Computed values

r2SCAN predicts that La₂Ag₃Al₄Ge [P4̄m2, tetragonal] has a density of 6.155 g/cm³, a mean distance to the nearest neighbour of 2.738 Å, a lattice constant a of 4.456 Å, a lattice constant c of 10.62 Å and a mean distance from the Ag site to its first shell of neighbours of 2.612 Å.

HSE06 predicts that NaMnSb₂ [P4/nmm, tetragonal] has a net magnetic moment of 0.00 μB/atom.